Simulation summary

[HSE] Y3NiAl3 (P-1), Au substituting for Ni, 1 in 4: ΔE_sub = -1.01 eV
[SevenNet-l3i5 (machine-learned potential)] rhombohedral Ca2LaNbO6 (R3), P_{O} (next to 2 Ca, 1 La and 1 Nb), substitution level 1/18: ΔE_sub = 5.45 eV
[BEEF-vdW] rhombohedral Cu7In6 (R-3m), Hg_{In} (16-fold site), substitution level 1/24 (remark: doubtful: it includes the strain energy of another functional's geometry): ΔE_sub = 0.44 eV
[HSE] orthorhombic Ag2ZnI4 (Pmn21), Bi_{Zn}, substitution level 1/4 (remark: doubtful: it includes the strain energy of another functional's geometry): ΔE_sub = 2.15 eV
[GGA-PBEsol] Hf3Co2Cu3 (P31m), Rh substituting for Co, 1 in 6: ΔE_sub = -0.46 eV
[optB86b-vdW] orthorhombic NiBiTe (Pmn21), Co_{Ni}, substitution level 1/8 (remark: doubtful: it includes the strain energy of another functional's geometry): ΔE_sub = 0.22 eV
[r²SCAN+D3(BJ)-ATM] orthorhombic SbN2F5 (Immm), C_{N}, substitution level 1/8 (remark: doubtful: the cell isn't fully relaxed): ΔE_sub = 4.53 eV
[BEEF-vdW] Y8GaGe3Te4 (R-3m), Sn substituting for Ge, 1 in 6 (remark: doubtful: it includes the strain energy of another functional's geometry): ΔE_sub = 0.67 eV
[r²SCAN] tetragonal HfPd9Zn2 (P4/mmm), Ga_{Zn}, substitution level 1/4: ΔE_sub = -0.63 eV
[r²SCAN+rVV10] tetragonal CaPd4Ge2 (P42/mnm), Li_{Pd}, substitution level 1/16: ΔE_sub = 0.27 eV
[SOGGA] trigonal Sr6AgCu (P-31c), Pd_{Ag}, substitution level 1/4 (remark: doubtful: it includes the strain energy of another functional's geometry): ΔE_sub = -0.85 eV
[r²SCAN+D3(BJ)] rhombohedral PtTe (R-3m), Ge_{Te}, substitution level 1/14 (remark: doubtful): ΔE_sub = 0.55 eV
[GGA-PBEsol] trigonal RuCu2Al6 (P-3m1), Li_{Cu}, substitution level 1/8: ΔE_sub = 1.17 eV
[PET-OMat-S (machine-learned potential)] tetragonal MnGaGe (P4/nmm), Cr_{Mn}, substitution level 1/8: ΔE_sub = 0.25 eV
[HSE06+D3(BJ)] β-GaSe, Fe_{Ga}, substitution level 1/16 (remark: doubtful: it includes the strain energy of another functional's geometry): ΔE_sub = 1.25 eV
[r²SCAN+rVV10] hexagonal CrCoGe (P63/mmc), Al_{Ge}, substitution level 1/12: ΔE_sub = 0.05 eV
[MACE-MPA-0 (machine-learned potential)] monoclinic Mo2SeTe3 (P2/m), As_{Se}, substitution level 1/4 (remark: doubtful: it includes the strain energy of another functional's geometry): ΔE_sub = 1.27 eV
[vdW-DF-cx] InAsS (P21/m), Ge substituting for In, 1 in 8 (remark: doubtful: it includes the strain energy of another functional's geometry): ΔE_sub = 0.88 eV
[GGA-PBEsol] rhombohedral LiLa2FeO6 (R-3), P_{Li}, substitution level 1/4 (remark: not the ground state; doubtful: the cell isn't fully relaxed): ΔE_sub = -1.90 eV
[r²SCAN+D3(BJ)] orthorhombic Au2BrI (Cmme), Co_{Au} (6-fold site), substitution level 1/16: ΔE_sub = 0.59 eV
[GGA-PBEsol] hexagonal YCo4Al (P-6m2), Ni_{Co} (6-fold site), substitution level 1/24: ΔE_sub = -0.10 eV
[HSE] tetragonal ZrTi2PdO (I4/mcm), C_{O}, substitution level 1/6: ΔE_sub = 3.18 eV
[rMS-RPBEl] hexagonal SrAu3Zn2 (P6/mmm), Sn_{Zn}, substitution level 1/12 (remark: doubtful: it includes the strain energy of another functional's geometry): ΔE_sub = 0.24 eV
[GGA-PBEsol] TaW2MoP4 (P3m1), Hf substituting for W (site 1 of 2), 1 in 8: ΔE_sub = -1.66 eV